{"compound": "a free-standing (111) film of 5 cation layers cut from polar orthorhombic (Pca21) Hf0.5Zr0.5O2", "system": "polar axis c, Hf and Zr in alternate planes, at +1.5% biaxial strain, bare", "method": "r2SCAN+rVV10", "remark": "not checked against measurements", "average metal–oxygen bond distance for O bonded to 2 cations at the positively poled surface [Å]": 2.03, "mean Bader charge of 2-coordinate oxygen at the positively polarised face [e]": -1.29, "average metal–oxygen bond distance for O bonded to 3 cations at the positively poled surface [Å]": 2.15, "mean Bader charge of 3-coordinate oxygen at the positively polarised face [e]": -1.34, "average metal–oxygen bond distance for O bonded to 4 cations at the positively poled surface [Å]": 2.19, "mean Bader charge of 4-coordinate oxygen at the positively polarised face [e]": -1.35}
{"compound": "Pca2_1 HfO2 (001) slab in vacuum (6 cation layers)", "system": "1 by 2 cell, polar axis c, positive face takes up 2 OH⁻ and negative face an equal number of H⁺ per 52 Å² cell", "method": "r2SCAN+rVV10", "remark": "not checked against measurements", "average M–O_2c bond length on the negative polar face [Å]": 2.01, "Bader charge averaged over O atoms bound to 2 cations on the face with negative polarization charge [e]": -1.26, "average M–O_3c bond length on the negative polar face [Å]": 2.14, "Bader charge averaged over O atoms bound to 3 cations on the face with negative polarization charge [e]": -1.32, "average M–O_4c bond length on the negative polar face [Å]": 2.22, "Bader charge averaged over O atoms bound to 4 cations on the face with negative polarization charge [e]": -1.35}